Computed values

Task: estimate the DFT-PBEsol result for a cluster of 2 Zn atoms on a 4H-SiC(0001) surface whose top-layer Si atoms are each terminated by a single H (lowest form found, unreacted with the surface) (remark: the same calculation in r2SCAN+rVV10 missed its lab check).
Answer: binding energy per atom against isolated adatoms (positive if bound) 0.09 eV, energy to detach one atom as an isolated adatom 0.17 eV, energy per atom relative to the bulk metal 1.45 eV and binding energy per atom against free atoms (positive if bound) 0.13 eV

Q: What does HSE06+D3(BJ)//r2SCAN+rVV10 give for Ti_4 on clean GaN(10-10) (lowest form found, unreacted with the surface) (remark: the same calculation in r2SCAN+rVV10 missed its lab check; the intact adatom is only metastable; rests on an intact structure that is metastable against reacting with the surface; the flat form isn't level)?
A: The binding energy per atom against isolated adatoms (positive if bound) is 0.06 eV.

Q: What does rev-vdW-DF2 give for iridium cluster (n = 4) on a bare monoclinic-phase ZrO2(-111) substrate (lowest form found, unreacted with the surface) (remark: the same calculation in r2SCAN+rVV10 missed its lab check; rests on an intact structure that is metastable against reacting with the surface)?
A: The binding energy per atom against isolated adatoms (positive if bound) is 1.88 eV, the energy to detach one atom as an isolated adatom is 2.54 eV and the energy to split into adsorbed clusters of 2 and 2 atoms is 3.05 eV.

Task: estimate the r2SCAN+rVV10 result for Bi_4 on clean InP(110) (lowest form found, unreacted with the surface) (remark: this method missed its lab check).
Answer: binding energy per atom against isolated adatoms (positive if bound) 0.73 eV, energy to detach one atom as an isolated adatom 1.51 eV, binding energy per atom against free atoms (positive if bound) 2.59 eV and energy to split into adsorbed clusters of 2 and 2 atoms 1.89 eV

Q: What does RPBE give for Mn_4 on clean TiC(100) (lowest form found, unreacted with the surface) (remark: the same calculation in r2SCAN+rVV10 missed its lab check)?
A: The binding energy per atom against isolated adatoms (positive if bound) is 0.87 eV, the energy to detach one atom as an isolated adatom is 1.48 eV, the binding energy per atom against free atoms (positive if bound) is 2.40 eV and the energy to split into adsorbed clusters of 2 and 2 atoms is 1.59 eV.

Task: estimate the rev-vdW-DF2 result for Al_6/Ge(100)-p(2×2), clean, asymmetric dimers (lowest form found, unreacted with the surface) (remark: the same calculation in r2SCAN+rVV10 missed its lab check; may include a change of the surface itself; the intact adatom is only metastable; a larger cell may hold a lower, longer shape; the flat form isn't level).
Answer: binding energy per atom against isolated adatoms (positive if bound) 0.50 eV

Task: estimate the RPBE result for a 3-atom Mn cluster on bare RuO2(110) (lowest form found, unreacted with the surface) (remark: the same calculation in r2SCAN+rVV10 missed its lab check; a much lower form may have been missed; rests on an intact structure that is metastable against reacting with the surface; the slab's magnetism may be an artefact; its magnetic state differs between methods).
Answer: binding energy per atom against isolated adatoms (positive if bound) -0.12 eV, energy to detach one atom as an isolated adatom -0.02 eV and binding energy per atom against free atoms (positive if bound) 3.03 eV

Task: estimate the r2SCAN+rVV10 result for Bi_3 on clean MgO(100) (lowest form found, unreacted with the surface) (remark: this method missed its lab check; the flat form isn't level).
Answer: binding energy per atom against isolated adatoms (positive if bound) 1.42 eV, energy to detach one atom as an isolated adatom 2.17 eV and binding energy per atom against free atoms (positive if bound) 1.83 eV

Task: estimate the DFT-PBEsol result for Zn_4/α-cristobalite SiO2(101) with 4.9 single Si–OH groups per nm² (lowest form found, unreacted with the surface) (remark: the same calculation in r2SCAN+rVV10 missed its lab check).
Answer: binding energy per atom against isolated adatoms (positive if bound) 0.40 eV, energy to detach one atom as an isolated adatom 1.02 eV, energy per atom relative to the bulk metal 1.12 eV, binding energy per atom against free atoms (positive if bound) 0.46 eV and energy to split into adsorbed clusters of 2 and 2 atoms 1.30 eV

Task: estimate the RPBE result for an adsorbed Re_5 cluster on the clean (001) surface of C54-type TiSi2 (lowest form found, unreacted with the surface) (remark: the same calculation in r2SCAN+rVV10 missed its lab check; rests on an intact structure that is metastable against reacting with the surface; the thin slab distorts; the surface is metastable, as it has a lower form).
Answer: binding energy per atom against isolated adatoms (positive if bound) 0.81 eV, energy to detach one atom as an isolated adatom 0.66 eV, energy per atom relative to the bulk metal 1.24 eV, binding energy per atom against free atoms (positive if bound) 5.80 eV and energy to split into adsorbed clusters of 3 and 2 atoms 2.07 eV

Task: estimate the DFT-PBEsol result for Cu(100)-supported Nb5 cluster (lowest form found, unreacted with the surface) (remark: the same calculation in r2SCAN+rVV10 missed its lab check).
Answer: binding energy per atom against isolated adatoms (positive if bound) 1.89 eV, energy to detach one atom as an isolated adatom 1.58 eV, energy per atom relative to the bulk metal 1.41 eV and energy to split into adsorbed clusters of 3 and 2 atoms 1.89 eV

Q: What does DFT-PBEsol give for Sn_5 on fully CH3-terminated Si(111) (one CH3 on each top Si atom) (lowest form found, unreacted with the surface) (remark: the same calculation in r2SCAN+rVV10 missed its lab check)?
A: The binding energy per atom against isolated adatoms (positive if bound) is 2.38 eV, the energy to detach one atom as an isolated adatom is 3.15 eV and the energy to split into adsorbed clusters of 3 and 2 atoms is 4.44 eV.

Task: estimate the RPBE result for a 6-atom Ag nanocluster on Mo(110) with O occupying threefold hollows in a (2×1) superstructure at 50% of a monolayer (lowest form found, unreacted with the surface) (remark: the same calculation in r2SCAN+rVV10 missed its lab check; a larger cell may hold a lower, longer shape).
Answer: binding energy per atom against isolated adatoms (positive if bound) 0.06 eV, energy to detach one atom as an isolated adatom -0.12 eV, energy per atom relative to the bulk metal 0.46 eV, binding energy per atom against free atoms (positive if bound) 1.56 eV and energy to split into adsorbed clusters of 3 and 3 atoms -0.38 eV

Task: estimate the DFT-PBEsol result for an adsorbed Fe 6-mer on clean rutile-type TiO2(110) (lowest form found, unreacted with the surface) (remark: the same calculation in r2SCAN+rVV10 missed its lab check; depends on the slab's thickness).
Answer: binding energy per atom against isolated adatoms (positive if bound) 0.66 eV, energy to detach one atom as an isolated adatom 1.19 eV, energy per atom relative to the bulk metal 1.64 eV, binding energy per atom against free atoms (positive if bound) 4.02 eV, energy to split into adsorbed clusters of 4 and 2 atoms 1.77 eV and energy to split into adsorbed clusters of 3 and 3 atoms 1.98 eV

Task: estimate the HSE06+D3(BJ)//r2SCAN+rVV10 result for Co_2/β-Si3N4(0001) (6.0 Si-H nm⁻², 6.0 NH nm⁻²) (lowest form found, including any reaction with the surface) (remark: the same calculation in r2SCAN+rVV10 missed its lab check; it reacts with the surface, and a lower structure may well be missing).
Answer: binding energy per atom against isolated adatoms (positive if bound) 0.37 eV and binding energy per atom against free atoms (positive if bound) 1.51 eV

Q: What does DFT-PBEsol give for a 2-atom Ag cluster on monolayer 1T-SnS2 (lowest form found, unreacted with the surface) (remark: the same calculation in r2SCAN+rVV10 missed its lab check)?
A: The binding energy per atom against isolated adatoms (positive if bound) is -0.20 eV, the energy to detach one atom as an isolated adatom is -0.41 eV, the energy per atom relative to the bulk metal is 1.35 eV and the binding energy per atom against free atoms (positive if bound) is 1.74 eV.